Simulation summary

Compound & System & Functional & Remark & Passivation reaction energy (negative if exothermic) exchanging atoms with Cl2 molecules and O2 molecules (Fermi level at mid-gap of monolayer WSe2) [eV] \\
\hline
O dangling bond (backed by one Hf) with Cl in place of the O near the interface of amorphous HfO2 on monolayer WSe2 & z = 1.3 Å into amorphous HfO₂, with z = 0 at interface 1 & r2SCAN+rVV10 & one site in one model; not checked against measurements & -0.55 \\